hydrogen-covered germanium (111) surface, reaction Ga(CH3)3(g) + H* → Ga(CH3)2* + CH4(g) (exchange with a surface group; the two bonds swap partners) at a surface Ge atom, 1.25 nm² cell by ωB97M-V//r2SCAN+rVV10 (remark: not checked against measurements) → adsorption energy of the reactant before it reacts (negative values mean binding) -0.41 eV, energy of the separated products relative to the separated reactants -1.07 eV, ΔE$_{rxn}$ from the separated reactants to the adsorbed products, prior to desorption -1.26 eV, desorption energy of the gaseous product 0.19 eV
O interstitial near the interface of SiO$_{2}$ on both c-plane faces of 4H-SiC (model no. 3), 5.6 Å into the 4H-SiC from interface 1, the Si face, (0001), of 4H-SiC against SiO2, bonded to 1 C + 2 Si at charge +2, bonded to 4 Si at charge -2 by HSE06 (remark: one site in one model; its depth differs with its charge) → net spin magnetic moment in charge state +2 0.00 μ_B, shortest bond length of the O atom, to C, charge state +2 1.320 angstrom, IAO charge of the O atom, charge state +2 -0.50 e
α-cristobalite SiO$_{2}$(101) surface with 4.9 single silanol groups per nm², band of the Si-O stretch of OH bonded to Hf and Si (one mode per cell) at the reacting site after the step O-HfCl3* + NH3 → O-HfCl2(NH2)* + HCl (earlier: HfCl4 binds at O-H and loses Cl as HCl), 1.6 nm² cell by PBEsol (remark: such values missed their lab check in r2SCAN+rVV10; another conformer than in r2SCAN+rVV10; the product may have lower forms) → harmonic vibrational frequency 815 cm⁻¹
RuTi [Pm$\bar{3}$m], vacancy-mediated Sb diffusion, on Ti's site, paired with a vacancy of Ti by r²SCAN (remark: not checked against measurements; activation energies built on it missed their lab check) → migration barrier in all three dimensions 2.81 eV, highest transition-state energy among the impurity hops, referenced to the ground-state impurity–vacancy complex 2.81 eV
InP(001)-2×4 mixed-dimer surface, clean, reaction H2Se(g) → SeH* + H* (dissociative adsorption; SeH goes to the In atom and H to the P atom) at the two atoms of one dimer (bare In and bare P), 2.77 nm² cell by transition-state theory on RPBE//r2SCAN+rVV10 (remark: r2SCAN+rVV10 missed its lab check on barriers) → log10 of the barrier-crossing rate in s⁻¹ per vacant site from the gas phase at 400 °C and 1 Torr 2.2, log10 of the barrier-crossing rate in s⁻¹ per vacant site from the gas phase at 550 °C and 1 Torr 2.2, log10 of the barrier-crossing rate in s⁻¹ per vacant site from the gas phase at 700 °C and 1 Torr 2.2
first TS of the aqueous Ga(OH)$_{2}$(H$_{2}$O)-PH$_{2}$ + HBr reaction (Ga-P bond breaking, cluster model of GaP), 3 further explicit waters, etchant at 1 mol/L, its parts already together, a path on which the metal first binds the new group; at this point: Ga-Br forms by B3LYP-D4/C-PCM (remark: the vibrations don't confirm a saddle) → unsigned wavenumber of the imaginary mode 26 cm⁻¹
Ag solute at the bcc Mo Σ7 (321)[$\bar{1}$11] STGB, substituting for Mo, 5.38 solute atoms per nm² by PBEsol + Landauer transport (remark: the same calculation in r2SCAN missed its lab check on pure metals' clean boundaries; the solute changed the boundary's structure; may not be converged) → increase in resistance-area product over the clean boundary 0.231 fΩ m², AR 0.970 fΩ m², electron reflection coefficient R (mean) 54.4 %, Landauer–Büttiker conductance per unit area 0.5611 ×10¹⁵ S/m²
thermal ALD of NiSi on Ni/Si-terminated NiSi(010) (axes b < a < c) from Ni(Me-amd)2, then SiH$_{3}$N(CH$_{3}$)$_{2}$, doses: 10 Pa for 2 s then 100 Pa for 10 s, with 5 s purges, Me-amd: N,N'-dimethylacetamidinate by a mean-field microkinetic model on RPBE//rev-vdW-DF2 (worse than guessing on published processes) (remark: this model missed its lab check; may include a sideways shift of the top layer, which this method favours; growth from the precursor alone may be false; the precursor already loosens a ligand as it lands; the model has no sink for the precursor's carbon, so any that stays limits growth; saturation is unsure, as dense layers rebuild the surface; no growth of NiSi, with solid Si3N4 favoured; that may be false, as this functional puts deposition too far uphill; not yet steady; deposition starts late, within 200 more cycles) → net areal density of Ni atoms added per cycle at 100 °C 0.095 atoms/nm², net areal density of Si atoms added per cycle at 100 °C 0.047 atoms/nm²
IrO$_{2}$ [P4$_{2}$/mnm], Pt diffusing interstitially by PBEsol on r2SCAN geometries (remark: not checked against measurements; a structure wasn't relaxed in its final electronic state) → migration energy along [001] 0.38 eV, migration barrier in all three dimensions 2.06 eV, transition-state solution energy of Pt, highest saddle, vs. elemental bulk Pt 6.74 eV
elementary step AlI$_{3}$* → AlI$_{2}$* + I* on Al$_{3}$Ti(110) (Al termination) with CH$_{3}$CH(CH$_{3}$)O pre-adsorbed at 3.6 per nm², 1.4 nm² cell by r2SCAN+rVV10//rev-vdW-DF2 (remark: the same calculation in rev-vdW-DF2 missed its lab check on clean surfaces' barriers; the layer rearranges into a higher form than its reference, and a lower one may exist; an adsorbed state may be short-lived; it may split as it lands; the saddle has no imaginary mode on a rigid slab; the top lies below the separated reactants or products) → barrier height from the adsorbed reactant to the transition state -0.03 eV
H-covered Si(110) with one adatom bound to each topmost Si, etch step (*Si)(*SiH)2Si(NH2) + HCl(g) → (*Si)(*SiH)SiCl(NH2) + *SiH2 (HCl breaking the Si-Si chain bond), 1.25 nm² cell by r2SCAN+rVV10 (remark: this method missed its lab check on barriers) → ΔE‡ relative to the adsorbed reactants 1.65 eV, TS energy relative to isolated reactants 1.23 eV, backward activation energy E$_{a}$,b 0.46 eV
polar Pca2_1 Hf$_{0.5}$Zr$_{0.5}$O$_{2}$(001) slab between the Ti faces of two TiN(111) electrodes shorted together, 8 cation planes thick, ordered alloy, rock-salt TiN strained to fit the film, abrupt single-domain model, polarization counted from cubic fluorite, with 1/2 H added for each outermost cation at its top interface, at the top electrode by RPBE on r2SCAN+rVV10 geometries (remark: the same calculation in r2SCAN+rVV10 missed its lab check; includes any change in the interface's bonding) → electron barrier change ΔΦ$_{n}$ upon polarization switching (away from the electrode minus toward it) -0.44 eV
c-BN, C-for-N substitution complexed with a B vacancy defect, charge 0, spin 1, about C3v symmetry, nucleus: B with 3 N at 1.55 to 1.59 Å and 1 C at 1.56 Å, 3.04 Å from the atom with the most spin, mean of 3 alike by HSE06 (remark: in a test radical the isotropic part was over 25% off the all-electron value) → smallest-magnitude principal value of the ¹¹B hyperfine tensor 0.84 MHz, intermediate-magnitude principal value of the ¹¹B hyperfine tensor 1.18 MHz, largest-magnitude principal value of A(¹¹B) 2.65 MHz, part of the ¹¹B hyperfine constant a$_{iso}$ due to core-electron spin polarization -0.33 MHz
a free-standing (001) film of 6 cation layers cut from tetragonal (P42/nmc) Hf0.5Zr0.5O2, indexed on a 3.6 × 3.6 × 5.2 Å cell, Hf and Zr in alternate planes, with 2 HF taken up on each face per 26 Å² cell by HSE06 on r2SCAN+rVV10 geometries (remark: not checked against measurements; the bare film is only metastable; it may have no barrier to the lower form; sensitive to the arrangement of H; only metastable) → ΔIP vs. bare film (bulk VBM reference, mean of both surfaces) -0.14 eV
wurtzite AlN, Ti-for-Al substitution complexed with a Zn-for-Al substitution, charge 0, atom: N with 1 Ti at 1.87 Å, 2 Al at 1.88 Å and 1 Zn at 2.07 Å, 1.9 Å from the defect by r²SCAN → ground-state Bader charge of N -1.95 e, Bader charge difference Δq of N (defective minus pristine crystal) 0.46 e
silicon oxycarbide (amorphous, 9 at% C, 0 at% H, model formula Si$_{42}$C$_{10}$O$_{64}$), reaction Si-O + H2S → Si-SH + H-O of one molecule with one Si-O bond, at one 1.63 Å bond picked as typical, with the attacked Si bonded to 4 O, and the leaving O to 2 Si at an angle of 134° to the bond by r2SCAN+rVV10 (remark: this method missed its lab check on reaction energies; the glass is a bond-switching model) → net reaction energy E$_{rxn}$ (reference: molecule in vacuum and empty glass matrix, negative values favorable) 1.53 eV